Computed values

According to RPBE on r2SCAN+rVV10 geometries, Mo adatom on freestanding h-BN monolayer with a B vacancy, biaxially stretched by 2% (remark: the same calculation in r2SCAN+rVV10 missed its lab check) has a depth of the deepest binding site below the free-atom energy (positive if bound) of 8.73 eV, a penetration transition-state energy vs. free atom of -6.89 eV, an energy at the global minimum site vs. adatom on the pristine sheet of -8.86 eV and an energy of the penetration transition state referenced to the adatom on the pristine sheet of -7.01 eV.

According to r2SCAN, MnP-type NiSi with Si substituted on Ni sites at the (101) twin boundary (1 antisite/1.01 nm²) (remark: not checked against measurements; the antisite atom relaxes over 1 Å off that site) has a solute segregation energy to the energetically preferred site from a substitutional site in bulk NiSi (negative if bound) of -1.86 eV.

At the harmonic transition-state theory on RPBE//rev-vdW-DF2 level, the reaction Rh(CH2CHCH)* → Rh* + CH2CHCH* on Si-terminated MnP-type RhSi(011) (axes b < a < c) (remark: DFT didn't follow the whole path) shows a log10 of the forward rate constant in s⁻¹ at 200 °C of 9.8, a log10 of the forward rate constant in s⁻¹ at 300 °C of 10.3, a log10 of the forward rate constant in s⁻¹ at 400 °C of 10.7 and a log10 of the site-normalized backward rate constant in s⁻¹ at unit coverages, 300 °C of 11.7.

According to r2SCAN, W in Im3̄m ((112)[1̄1̄1] shear superimposed on a constant hydrostatic tensile stress of 2 GPa, other stress components relaxed, stress and strain relative to the hydrostatic state) (remark: not checked against measurements) has a τ_ideal (true shear stress, first peak) of 18.6 GPa and an engineering shear strain γ at the ideal shear strength of 17.5 %.

At the HSE06 on r2SCAN geometries level, an O vacancy (charge +1; the missing O was bonded to 1 In, 1 Ga and 2 Zn; nearest metals Ga at 1.8 Å, Zn at 1.9 Å, In at 2.5 Å, Zn at 2.8 Å and Ga at 3.6 Å) in amorphous InGaZnO₄ cooled from the melt at 3 K/ps (remark: not checked against measurements; a learned potential made the glass; it may ionize in a larger cell; this form is never the stable one in HSE06) shows a second-moment width √M2 of the full In, Ga and H ESR hyperfine envelope of 107.1 mT, a root-mean-square width of the entire electron spin resonance spectrum arising from indium, gallium and hydrogen hyperfine interactions (neglecting the nucleus that broadens it most) of 26.8 mT and a participation ratio (PR) of the spin density as a fraction of a roughly 170-atom cell of 0.035.

At the scalar-relativistic r2SCAN level, an isolated pair of neutral H and Zr atoms (lowest electronic state found) shows a HOMO eigenvalue at an interatomic distance of 0.25 Å of -4.05 eV, a HOMO eigenvalue at an interatomic distance of 0.3 Å of -4.04 eV, a HOMO eigenvalue at an interatomic distance of 0.35 Å of -3.95 eV, a HOMO eigenvalue at an interatomic distance of 0.4 Å of -3.79 eV, a HOMO eigenvalue at an interatomic distance of 0.45 Å of -4.17 eV and a HOMO eigenvalue at an interatomic distance of 0.5 Å of -3.96 eV.

According to r2SCAN, the C54 TiSi₂ (201) twin boundary (lattice parameters ordered a < b < c) (remark: not checked against measurements) has a specific grain boundary energy of 1.374 J/m2 and an areal excess volume of 0.17 angstrom.

At the r2SCAN level, S at the Σ5 symmetric tilt grain boundary on the (310) plane with [001] tilt axis in fcc Cu (site of lowest segregation energy, one solute atom per 0.81 nm²) shows a distance from the S solute to the nearest Cu atom of 2.25 angstrom, a QTAIM charge of the S solute of -0.79 e and a V_Vor(S solute) of 12.4 Å^3.

According to r2SCAN+rVV10, the reaction C=C + H2O → C(OH)-CH of one molecule with one C=C bond in amorphous hydrogenated carbon (a-C:H) containing 36 at.% hydrogen (C₉₆H₅₄ model) (at one 1.37 Å bond picked for a low product, with the attacked C bonded to 1 H and 2 C, and the double bond's other C to 3 C at angles of 108° and 127° to the bond, in the product) (remark: the glass is a bond-switching model) has a partial charge of the attacked carbon from Bader analysis of 0.55 e, a Bader charge of the double bond's other C of -0.02 e, an atoms-in-molecules (AIM) net charge of the molecule's oxygen of -1.20 e and a Bader charge on the transferred H atom of 0.05 e.

At the r2SCAN level, the polar Pca2₁ phase of HfO₂ with 12.5 cat.% Al and compensating vacancies on 3.12% of O sites ((001) layer strained biaxially by 0%, random alloy modelled by a single Hf₂₈Al₄O₆₂ SQS, no domain walls, long axis as 1 and polarization direction as 3, fluorite taken as the nonpolar reference) (remark: not checked against measurements; a more distorted form of the stress-free polar phase is lower) shows a C44 of 84 GPa, a C55 of 35 GPa and a C66 of 90 GPa.

At the PBEsol on HSE06 geometries level, a regular Si-Si bond with added H (charge 0; spin moment 1 μB; 1.8 Å into the Si from the interface; nearest its centre are Si at 0.9 Å, Si at 2.3 Å and H at 2.6 Å) in a stack of (001)Si/SiO₂ structure (model no. 2) (remark: atoms' shifts narrowly missed their lab check; one small model of the interface; atoms move off their sites; the passivant doesn't stay bonded at the defect; the named bond stays whole, and another breaks) shows a change in initial-state Si 2p binding energy caused by the defect at one atom 3.3 Å from its centre of -0.01 eV, a change in initial-state O 1s binding energy caused by the defect at one atom 3.5 Å from its centre of -0.39 eV, a change in initial-state Si 2p binding energy caused by the defect at one atom 3.6 Å from its centre of -0.70 eV, a change in initial-state Si 2p binding energy caused by the defect at one atom 3.7 Å from its centre of -0.03 eV, a change in initial-state Si 2p binding energy caused by the defect at one atom 4.0 Å from its centre of -0.01 eV and a change in initial-state Si 2p binding energy caused by the defect at one atom 4.2 Å from its centre of -0.18 eV.

At the r2SCAN-D4//ωB97X-D3(BJ) level, gas-phase silyl group transfer between Al(CH₃)₂Cl and SiH₄ producing Al(SiH₃)(CH₃)Cl and CH₄ (remark: not checked against measurements) shows an enthalpy of activation at 298 K (singlet pathway, from separated reactants) of 115.4 kJ mol⁻¹.

According to r2SCAN+rVV10//rev-vdW-DF2, the splitting of surface-bound CH₃C(CH₃)CH₃ into surface-bound CH₃C(CH₂)CH₃ and one hydrogen adatom on the (001) face of beta-Mo₂N terminated by molybdenum and nitrogen (remark: not checked against measurements) has a surface reaction energy ΔE, each adsorbate in its own cell of -0.35 eV.

At the ωB97M-V//r2SCAN+rVV10 level, the etch step (*O)3SiF + H2O(g) → (*O)2SiF(OH) + *OH (H2O breaking the Si-O back bond) on a-SiO₂ surface, OH coverage 4.1 nm⁻² (starting geometry around one Si atom: Si-F bond of 1.59 Å, Si-O bonds of 1.60, 1.63 and 1.63 Å, in a cell of 1.45 nm²) (remark: r2SCAN+rVV10 missed its lab check on barriers; one patch of a glass that a learned potential made; one site of one small amorphous model; the reference surface relaxed to a lower form; the surface is metastable, as it has a lower form) shows an activation energy Ea, referenced to the adsorbed state of 1.51 eV, a TS energy relative to separated reactants of 0.79 eV and an Eb,rev of 1.95 eV.

According to rev-vdW-DF2, Mo substituting for Si at the coincidence interface of tetragonal MoSi2(110) with two sheets of graphene (one antisite atom per 0.71 nm², matched at 4:13 surface cells, rotated by 13.9°, graphene strained by 2.1% and 1.8%) (remark: the same calculation in r2SCAN missed its lab check; an idealized interface, with no sites tried inside the graphene) has a negative of the Rice–Wang embrittling potency for an antisite atom on the MoSi₂ fracture surface of 0.13 eV.

According to RPBE, silver replacing nickel at the pure edge (1/2)⟨110⟩ dislocation in Ni in Fm3̄m (slip vector 1/2⟨110⟩ on (111), line sense along ⟨112⟩, one defect per 8.7 Å of dislocation length) has a dNN(Ag) at the dislocation core of 2.54 angstrom, a Löwdin charge on Ag at the dislocation core of 0.30 e, a Hirshfeld magnetic moment of Ag at the dislocation core of 0.02 μB, a lowest-energy site to core center distance of 3.0 angstrom and an excess Voronoi volume of the lowest-energy site, evaluated in the undecorated dislocation core of 6.3 %.

At the harmonic transition-state theory on RPBE//rev-vdW-DF2 level, the reaction Rh(CH2CHCH2)* + H* → Rh* + CH3CHCH2* on Rh(211) shows a log10 k_fwd (s⁻¹ per site, unit coverages) at 200 °C of 6.8, a log10 k_fwd (s⁻¹ per site, unit coverages) at 300 °C of 7.8, a log10 k_fwd (s⁻¹ per site, unit coverages) at 400 °C of 8.6 and a log10 of the site-normalized backward rate constant in s⁻¹ at unit coverages, 300 °C of 10.0.

At the r2SCAN+rVV10 level, a shorted capacitor of tetragonal (P4mm) KNbO3 (001) between Al(001) electrodes (17 cation planes thick, ending in NbO2, fcc Al strained to fit the film, abrupt single-domain model, planes counted from the interface that the polarization points away from) (remark: not checked against measurements) shows an out-of-plane polar shift between the cation and anion sublattices at cation layer 13 of 0.12 angstrom, an out-of-plane polar shift between the cation and anion sublattices at cation layer 14 of 0.07 angstrom, an out-of-plane polar shift between the cation and anion sublattices at cation layer 15 of 0.07 angstrom, an out-of-plane polar shift between the cation and anion sublattices at cation layer 16 of 0.02 angstrom and an out-of-plane polar shift between the cation and anion sublattices at cation layer 17 of -0.02 angstrom.

According to r2SCAN, a Ga atom (bonded to 4 O and 1 H; to 5 O without the defect; 2.03 Å from the defect) at an O vacancy holding two H (charge +2; as one H on metal and a hydroxyl; the missing O was bonded to 1 In and 3 Ga; nearest metals Ga at 1.9 Å, Ga at 2.2 Å, Ga at 2.3 Å, In at 2.5 Å and Ga at 3.6 Å) in amorphous In-Ga oxide (In:Ga = 1:5) (remark: such values missed their lab check; a learned potential made the glass) has a gallium-71 quadrupolar coupling C_Q of 18.6 MHz and an asymmetry parameter η of the electric field gradient tensor of 0.40.

According to rev-vdW-DF2, inward diffusion of H at the Mo(110) surface (the most weakly bound atom of an adsorbed layer of 14.3 H atoms/nm² (8 per cell), with the others left on the surface, from its most stable site on the surface to that up to 2.15 Å deep) (remark: not checked against measurements; rough, as the saddle is mainly a motion of other atoms; the saddle leads to a state with another adatom moved) has a zero-point energy correction to the barrier of 0 eV and a pre-exponential factor at 300 °C of 9.4e+12 s⁻¹.

At the r2SCAN level, an O atom (bonded to 3 Zn; 3.62 Å from the defect) at an O vacancy holding one H (charge +1; as H on metal; the missing O was bonded to 2 In and 1 Zn; nearest metals Zn at 1.9 Å, In at 1.9 Å, In at 2.1 Å, Zn at 3.4 Å and Zn at 3.5 Å) in amorphous In-Zn oxide (In:Zn = 1:1) (remark: not checked against measurements; a learned potential made the glass; without the cell's charged background, about 0.2 eV higher per unit of positive charge; with the core hole its sign may differ) shows an initial-state O 1s core-level binding energy shift relative to the O average in the defect-free film of -0.30 eV and an initial-state O 1s core-level binding energy shift relative to the same atom in the defect-free structure of 0.05 eV.

According to a collision-limit estimate on CCSD(T)//PBE0-D3(BJ), the gas-phase reaction NiCp(allyl) → NiCp + allyl (remark: not checked against measurements; a large T1 diagnostic; the program warned about an electronic state) has a log10 of an upper bound on the high-pressure rate constant in s⁻¹ at 200 °C of -19.5, a log10 of an upper bound on the high-pressure rate constant in s⁻¹ at 300 °C of -12.6 and a log10 of an upper bound on the high-pressure rate constant in s⁻¹ at 400 °C of -7.8.

At the r2SCAN ΔSCF on r2SCAN+rVV10 geometries level, a surface F atom (bonded to Al; 0.3 Å above the adsorbate-free surface's top heavy atom) beside intact adsorbed aniline on a-Al₂O₃ with F coverage of 7.2 nm⁻² (adsorbed at an areal density of 0.90/nm²) (remark: its lab check passed, but had no case like this; one small patch, and a learned potential made the glass; the surface is metastable, as it has a lower form; a bond of the surface opens) shows a F 1s core-electron binding energy (CEBE) from the adsorbate-free substrate's vacuum level on a scale anchored to one measured line of 691.37 eV.

According to r2SCAN, P42/nmc-phase HfO₂ whose cation sites are 6.25% Y and whose O sites are 1.56% vacant, the vacancies compensating the dopant (in-plane cell vectors of the polar phase's (111) plane scaled by 0% biaxial strain, own orientation of lowest energy, one special quasi-random Hf₃₀Y₂O₆₃ cell) (remark: not checked against measurements; the tetragonal cell is distorted, and is tetragonal only on average) has a ⟨ε∞⟩ of 4.64.